Computed values

According to r2SCAN meta-GGA, the (11-20) surface of MnFeCoNi (P3m1) (3.7 Å film) has a density of states within about 0.2 eV of the Fermi level of 0.587 states/eV per atom, a spin polarisation near the Fermi level of -45.05 % and a largest spin moment on one atom of 4.150 μB. According to GGA-PBEsol, the (111) surface of Mn2Rh6B (Fm-3m) (8.9 Å film) has a density of states within about 0.2 eV of the Fermi level of 1.224 states/eV per atom, a spin polarisation near the Fermi level of 27.72 % and a largest spin moment on one atom of 3.917 μB. At the HSE06 hybrid DFT level, the (112̄0) face of Ti₄CP₂N (P3̄m1) (film thickness 7.8 Å) shows a density of states within about 0.2 eV of the Fermi level of 0.294 states/eV per atom. At the EV93 level, the (010) face of CoHf₂Si₂ (C2/m) (film thickness 7.7 Å) shows a density of states within about 0.2 eV of the Fermi level of 0.791 states/eV per atom. According to r2SCAN+rVV10, the (110) surface of V3Ru2 (P4/mmm) (8.4 Å film) has a density of states within about 0.2 eV of the Fermi level of 1.009 states/eV per atom. According to BLYP, a (001) film of Sc2Ti2CBi2 (about 15 Å thick (on the ordered crystal's own axes), with La for the outermost Sc) has a density of states within about 0.2 eV of the Fermi level of 0.763 states/eV per atom. At the rVV10 level, a sheet of TaPdTe2 (P21/c) (1 layer) shows a density of states within about 0.2 eV of the Fermi level of 0.540 states/eV per atom. At the HSE12 level, the (100) face of WV₂TiN₂ (Imm2) (film thickness 7.9 Å) shows a density of states within about 0.2 eV of the Fermi level of 0.295 states/eV per atom. At the DFT-LDA level, CuInGa3 (P21/m) shows a density of states within about 0.2 eV of the Fermi level of 0.333 states/eV per atom. According to GGA-PBEsol, the (100) face of TaSiP (P4/nmm) (film thickness 8.5 Å) has a density of states within about 0.2 eV of the Fermi level of 0.442 states/eV per atom. At the HSE06 hybrid DFT level, ScSrSb (P4/nmm) shows a density of states within about 0.2 eV of the Fermi level of 0.465 states/eV per atom. At the GGA-PBEsol level, the (010) face of PtZr₂Ge (P2₁/m) (film thickness 3.9 Å) shows a density of states within about 0.2 eV of the Fermi level of 1.143 states/eV per atom.